First-principles data

LDA gives dinickel germanide (P63/mmc, #194) (under 3 GPa pressure) a DOS within ~0.2 eV of E_F of 0.585 states/eV per atom. PBE gives nickeline (nickel arsenide) (input structure in space group P63/mmc) a DOS within ~0.2 eV of E_F of 0.598 states/eV per atom, a mean Fermi velocity ⟨v_F⟩ of 5.294 10⁵ m/s and a relative energy vs. the Cmc21 polymorph of 3.46 meV per atom. PBE predicts that HfTi3Si4 (Pm, #6) ([001] axis strained uniaxially by +2.4%) has a DOS within ~0.2 eV of E_F of 0.303 states/eV per atom. vdW-DF-C09 predicts that HfZrW2Mo2 (Imm2) has a DOS within ~0.2 eV of E_F of 0.491 states/eV per atom, a G_Hill of 79.37 GPa and a Young's modulus (Voigt–Reuss–Hill average) of 212.8 GPa. PBEsol predicts that Cu3Ag3Sn2 (Pm, #6) has a DOS within ~0.2 eV of E_F of 0.374 states/eV per atom. PBE gives Ta2VSi6 (C222, #21) (+3% biaxial (001) strain at constant perpendicular cell length) a DOS within ~0.2 eV of E_F of 0.399 states/eV per atom, an energy relative to the unstrained structure of 30.90 meV per atom and a direction-averaged in-plane stress σ_ip (positive for tension) of 10.89 GPa. LDA gives WNi2Cu (Fm-3m, #225) a DOS within ~0.2 eV of E_F of 0.872 states/eV per atom and a mean Fermi velocity ⟨v_F⟩ of 2.438 10⁵ m/s. PBEsol gives Fe3Co (P4/mmm, #123) a DOS within ~0.2 eV of E_F of 0.632 states/eV per atom, a mean Fermi velocity ⟨v_F⟩ of 3.496 10⁵ m/s, a spin polarization ratio near the Fermi energy of 7.32 % and a maximum atom-resolved spin moment of 2.517 μB. vdW-DF-C09 predicts that RuCuAl2 (Cmme, #67) ([100] axis strained by +2.4%, remaining dimensions unchanged) has a DOS within ~0.2 eV of E_F of 0.518 states/eV per atom, an energy relative to the unstrained structure of 8.233 meV per atom and a uniaxial stress (+ tensile, − compressive) of 7.565 GPa. PBEsol predicts that CoCu (P-6m2, #187) has a DOS within ~0.2 eV of E_F of 1.036 states/eV per atom, a mean Fermi velocity ⟨v_F⟩ of 3.173 10⁵ m/s, a spin polarization ratio near the Fermi energy of -67.01 % and a maximum atom-resolved spin moment of 1.694 μB. PBE+D3(BJ) gives ScB3N4 (Imm2, #44) a DOS within ~0.2 eV of E_F of 0.190 states/eV per atom. PBE predicts that Ti2TaPd3Ge3 (Amm2, #38) has a DOS within ~0.2 eV of E_F of 0.516 states/eV per atom.